β-silicon nitride, substitutional Ge on the N site, charge 0, spin 1/2, on the N site with 3 Si at a mean 1.73 Å, about C3h symmetry, nucleus: Si with 4 N at 1.71 to 1.74 Å, 3.98 Å from the atom with the most spin, mean of 6 alike by hybrid DFT (HSE06) (remark: this charge is never the stable one) => Voronoi spin population of the atom 0.001 electrons
3C-SiC (F-43m), O on C's site next to a vacancy of Si, 3C polytype, charge 0, spin 1, about C3v symmetry, nucleus: Si with 4 C at 1.83 to 1.91 Å, 1.83 Å from the atom with the most spin, mean of 6 alike by r2SCAN on HSE06 geometries => Voronoi spin population of the atom 0.007 electrons
c-silicon, interstitial Mn atom, charge +1, spin 2, about C3v symmetry, nucleus: Si with 4 Si at 2.36 to 2.41 Å and 1 Mn at 2.73 Å, 2.73 Å from the atom with the most spin, mean of 3 alike by hybrid DFT (HSE06) => Voronoi spin population of the atom 0.019 electrons, l = 0 projected spin population in the atom's PAW sphere 0.002 electrons, p-orbital spin population in the atom's PAW sphere 0.009 electrons
low quartz (silica), As-P pair (As_Si–P_Si), charge -1, spin 1/2, about C1 symmetry, nucleus: Si with 4 O at 1.59 to 1.63 Å, 3.11 Å from the atom with the most spin by DD-PBE0 on HSE06 geometries (remark: this charge is never the stable one) => Voronoi spin population of the atom 0.004 electrons
Si2N2O (Cmc21), C on N's site, charge 0, spin 1/2, about C1 symmetry, nucleus: Si with 1 O at 1.62 Å, 2 N at 1.72 to 1.73 Å and 1 C at 1.81 Å, 1.81 Å from the atom with the most spin by r2SCAN on HSE06 geometries => Voronoi spin population of the atom 0.010 electrons
monoclinic HfO2 (P21/c), Sn on Hf's site, charge -1, spin 1/2, about C1 symmetry, nucleus: Sn with 6 O at 2.06 to 2.37 Å, part of the defect and with the most spin by r2SCAN on HSE06 geometries (remark: this charge is never the stable one) => Voronoi spin population of the atom 0.396 electrons
β-gallium(III) oxide, substitutional Co on the Ga site, charge +1, spin 1/2, on the Ga site with 6 O at a mean 2.00 Å, about Cs symmetry, nucleus: Co with 6 O at 1.84 to 1.95 Å, part of the defect and with the most spin by r2SCAN on HSE06 geometries => Voronoi spin population of the atom 0.826 electrons
rutile SnO2 (P42/mnm), Si on Sn's site, charge +1, spin 1/2, about C2v symmetry, nucleus: Sn with 6 O at 2.05 to 2.14 Å, 4.13 Å from the atom with the most spin, mean of 4 alike by PBEsol on HSE06 geometries => Voronoi spin population of the atom -0.001 electrons